First-principles data

Crystal; Case; Method; Remark; Result
clean (110) surface of tungsten; "HfCl4 adsorbed on a full inhibitor layer of butyltrihydroxysilane (bound by Si(nBu)(OH)3 → SiC4H11O3* + ½ H2; 5.4 per nm²), 1.48 nm² surface unit cell, gas-phase pressure of 10 Pa"; transition-state theory on optB88-vdW//r2SCAN+rVV10; "not checked against measurements; with estimated vibrations"; log10 of the equilibrium fractional coverage by the intact molecule at 250 °C, ignoring reactions -8.3
amorphous SiO2 with 4.1 OH per 100 Å² of surface; "(cyclopentadienyl)tris(dimethylamido)hafnium adsorbed on a full inhibitor layer of 1,2,4-triazole (bound by triazole + OH* → C2H2N3* + H2O; 3.4 per nm²), less one molecule per cell,, 1.45 nm² surface unit cell, gas-phase pressure of 10 Pa"; transition-state theory on rev-vdW-DF2//r2SCAN+rVV10; "not checked against measurements; one patch of a glass that a learned potential made; the slab has a lower form; with estimated vibrations"; log10 of the equilibrium fractional coverage by the intact molecule at 250 °C, ignoring reactions -7.9
a-Si3N4 with 4.3 NH2/nm² and 4.3 NH/nm²; Mo(CO)6 adsorbed, 1.16 nm² surface unit cell, gas-phase pressure of 10 Pa; transition-state theory on r2SCAN+rVV10; "not checked against measurements; one patch of a glass that a learned potential made; the slab has a lower form"; log10 of the equilibrium fractional coverage by the intact molecule at 250 °C, ignoring reactions -8.4
HfO2 (amorphous, 6.7 surface F per nm²); butanethiol adsorbed, 1.19 nm² surface unit cell, gas-phase pressure of 10 Pa; transition-state theory on rev-vdW-DF2//r2SCAN+rVV10; "not checked against measurements; includes a rearrangement of the surface; one patch of a glass that a learned potential made; the slab has a lower form"; log10 of the equilibrium fractional coverage by the intact molecule at 250 °C, ignoring reactions -3.5
amorphous TiO2 with 4.1 OH per 100 Å² of surface; "tricarbonyl(trimethylenemethane)ruthenium adsorbed on a full inhibitor layer of acetic acid (bound by AcOH + OH* → C2H3O2* + H2O; 4.1 per nm²), 1.46 nm² surface unit cell, gas-phase pressure of 10 Pa"; transition-state theory on optB88-vdW//r2SCAN+rVV10; "not checked against measurements; one patch of a glass that a learned potential made; with estimated vibrations"; log10 of the equilibrium fractional coverage by the intact molecule at 250 °C, ignoring reactions -5.0
bare C54-TiSi2(001) slab; "tricarbonyl(trimethylenemethane)ruthenium adsorbed on a full inhibitor layer of butylphosphonic acid (bound by BuPO3H2 → PC4H10O3* + H*; 3.8 per nm²), 1.57 nm² surface unit cell, gas-phase pressure of 10 Pa"; transition-state theory on optB88-vdW//r2SCAN+rVV10; "not checked against measurements; the slab has a lower form; with estimated vibrations"; log10 of the equilibrium fractional coverage by the intact molecule at 250 °C, ignoring reactions -5.4
amorphous Al2O3 with 7.2 OH per 100 Å² of surface; "HfCl4 adsorbed on a full inhibitor layer of butylphosphonic acid (bound by BuPO3H2 + OH* → PC4H10O3* + H2O; 5.4 per nm²), 1.11 nm² surface unit cell, gas-phase pressure of 10 Pa"; transition-state theory on HSE06-D3(BJ)//r2SCAN+rVV10; "not checked against measurements; one patch of a glass that a learned potential made; the reference layer relaxed to a lower form; the slab has a lower form; with estimated vibrations"; log10 of the equilibrium fractional coverage by the intact molecule at 250 °C, ignoring reactions -8.8
amorphous MoO3 with 4.1 OH/nm² (model of the native oxide on Mo); "tetrakis(dimethylamido)hafnium adsorbed on a full inhibitor layer of aniline (bound by aniline + OH* → C6H6N* + H2O; 2.7 per nm²), 1.46 nm² surface unit cell, gas-phase pressure of 10 Pa"; transition-state theory on optB88-vdW//r2SCAN+rVV10; "not checked against measurements; one patch of a glass that a learned potential made; with estimated vibrations"; log10 of the equilibrium fractional coverage by the intact molecule at 250 °C, ignoring reactions 0.0
Ru(0001)-(2×2)-O (0.25 ML, hcp sites); butanethiol adsorbed, 1.01 nm² surface unit cell, gas-phase pressure of 10 Pa; transition-state theory on r2SCAN+rVV10; not checked against measurements; log10 of the equilibrium fractional coverage by the intact molecule at 250 °C, ignoring reactions 0.0
amorphous Ta2O5 with 4.7 OH per 100 Å² of surface; "tricarbonyl(trimethylenemethane)ruthenium adsorbed on a full inhibitor layer of acetylacetone (enol) (bound by Hacac + OH* → C5H7O2* + H2O; 3.1 per nm²), 1.27 nm² surface unit cell, gas-phase pressure of 10 Pa"; transition-state theory on r2SCAN+rVV10; "not checked against measurements; one patch of a glass that a learned potential made; the slab has a lower form; with estimated vibrations"; log10 of the equilibrium fractional coverage by the intact molecule at 250 °C, ignoring reactions -7.5
clean (111) surface of copper; "TaCl5 adsorbed on a full inhibitor layer of butanethiol (bound by BuSH → C4H9S* + ½ H2; 6.1 per nm²), less one molecule per cell,, 1.48 nm² surface unit cell, gas-phase pressure of 10 Pa"; transition-state theory on optB88-vdW//r2SCAN+rVV10; "not checked against measurements; with estimated vibrations"; log10 of the equilibrium fractional coverage by the intact molecule at 400 °C, ignoring reactions -6.9
Si(110), with one H on each top Si atom; SiH4 adsorbed, 1.25 nm² cell, gas at 10 Pa; transition-state theory on HSE06-D3(BJ)//r2SCAN+rVV10; not checked against measurements; log10 of the equilibrium fractional coverage by the intact molecule at 250 °C, ignoring reactions -7.8
bare Co(0001); (benzene)(1,3-cyclohexadiene)ruthenium adsorbed, 0.84 nm² cell, gas at 10 Pa; transition-state theory on rev-vdW-DF2//r2SCAN+rVV10; "this method missed its lab check on desorption; crowded by its periodic images; the adsorbed molecule has a nearly broken bond"; log10 of the equilibrium fractional coverage by the intact molecule at 250 °C, ignoring reactions 0.0
unpassivated (111)-oriented CoSi2 with a terminal Si-Co-Si trilayer; H2 adsorbed, 1.10 nm² surface unit cell, gas-phase pressure of 10 Pa; transition-state theory on r2SCAN+rVV10; not checked against measurements; log10 of the equilibrium fractional coverage by the intact molecule at 250 °C, ignoring reactions -6.2
clean (110) surface of molybdenum; "Mo(CO)6 adsorbed on a full inhibitor layer of pyridine (bound by pyridine → C5H4N* + ½ H2; 4.6 per nm²), less one molecule per cell,, 1.54 nm² surface unit cell, gas-phase pressure of 10 Pa"; transition-state theory on optB88-vdW//r2SCAN+rVV10; "not checked against measurements; it binds more strongly between the inhibitors; with estimated vibrations"; log10 of the equilibrium fractional coverage by the intact molecule at 250 °C, ignoring reactions -7.8
bare TiN(100) slab; "tricarbonyl(trimethylenemethane)ruthenium adsorbed on a full inhibitor layer of 1,2,4-triazole (bound by triazole → C2H2N3* + ½ H2; 5.6 per nm²), less one molecule per cell,, 1.78 nm² surface unit cell, gas-phase pressure of 10 Pa"; transition-state theory on r2SCAN+rVV10; "not checked against measurements; with estimated vibrations"; log10 of the equilibrium fractional coverage by the intact molecule at 250 °C, ignoring reactions -5.1